Computed values

Task: estimate the r2SCAN+U result for a (001)-oriented surface of Fe$_3$CrV$_4$O$_{16}$ in C2.
Answer: surface energy γ 0.7 J m⁻²

Q: What does r2SCAN give for a (104)-oriented surface of CaPd$_2$Ge$_2$ in I4/mmm?
A: The surface energy γ is 1.0 J m⁻².

Q: What does r2SCAN give for a (015)-oriented surface of MoPt2-type VPt$_2$?
A: The surface energy γ is 2.2 J m⁻².

Q: What does r2SCAN give for the (110) surface of Mg2InPN4 in Pmn21?
A: The surface energy γ is 1.6 J m⁻².

Task: estimate the r2SCAN result for the (411) surface of Tb16WP15 in Im-3m.
Answer: surface energy γ 1.1 J m⁻²

Q: What does r2SCAN+rVV10 give for the (10-13) surface of Sc4SbS3 in P63/mmc?
A: The surface energy γ is 1.1 J m⁻².

Task: estimate the r2SCAN result for a (01$\bar{1}$2)-oriented surface of Au$_{31}$InS$_{16}$ in R$\bar{3}$m (remark: perhaps lowered by a distortion).
Answer: surface energy γ 0.4 J m⁻²

Task: estimate the r2SCAN result for a (100)-oriented surface of orthorhombic perovskite SrZrO$_3$ in Pnma.
Answer: surface energy γ 1.3 J m⁻²

Q: What does r2SCAN give for a (001)-oriented surface of Zr$_4$BN in Imma?
A: The surface energy γ is 1.8 J m⁻².

Task: estimate the PBEsol result for the (101) surface of ScZr2Sb in P42/mmc.
Answer: surface energy γ 1.4 J m⁻²

Task: estimate the rev-vdW-DF2 result for the (0001) surface of mitrofanovite Pt3Te4 in R-3m.
Answer: surface energy γ 0.3 J m⁻²

Task: estimate the r2SCAN+U result for a (010)-oriented surface of Tl$_2$Mn$_3$F$_8$ in Cmmm.
Answer: surface energy γ 0.4 J m⁻²

Q: What does r2SCAN+rVV10 give for the (031) surface of AgC4N3 in Ima2 (remark: perhaps lowered by a distortion)?
A: The surface energy γ is 0.4 J m⁻².

Q: What does r2SCAN give for a (10$\bar{1}$0)-oriented surface of zeta′-Ag$_2$Ga?
A: The surface energy γ is 0.9 J m⁻².

Task: estimate the r2SCAN result for the (11-21) surface of Zr6N in P-3m1.
Answer: surface energy γ 1.9 J m⁻²

Q: What does r2SCAN give for a (001)-oriented surface of CuMnO$_3$ in P$\bar{1}$?
A: The surface energy γ is 0.7 J m⁻².

Q: What does r2SCAN give for a (111)-oriented surface of Hf$_3$Zn$_3$C in Fd$\bar{3}$m?
A: The surface energy γ is 2.0 J m⁻².

Q: What does r2SCAN give for a (100)-oriented surface of Mg$_{26}$SnSe$_{27}$ in Fm$\bar{3}$m?
A: The surface energy γ is 0.4 J m⁻².

Task: estimate the r2SCAN+rVV10 result for a (103)-oriented surface of Cd$_3$ZnSe$_4$ in I$\bar{4}$2m.
Answer: surface energy γ 0.7 J m⁻²

Q: What does r2SCAN give for a (110)-oriented surface of Y$_3$CuGe$_3$ in Imm2?
A: The surface energy γ is 1.1 J m⁻².

Task: estimate the r2SCAN+rVV10 result for a (011)-oriented surface of Mg$_3$Pd$_2$Ga$_9$ in Immm.
Answer: surface energy γ 1.0 J m⁻²

Q: What does r2SCAN+rVV10 give for a (001)-oriented surface of PdW$_7$Se$_{16}$ in P1?
A: The surface energy γ is 0.2 J m⁻².

Q: What does r2SCAN give for a (001)-oriented surface of RhGaGe in P2$_1$/m?
A: The surface energy γ is 0.9 J m⁻².

Q: What does r2SCAN give for a (01$\bar{1}$2)-oriented surface of Fe$_3$AlC in R$\bar{3}$m?
A: The surface energy γ is 2.4 J m⁻².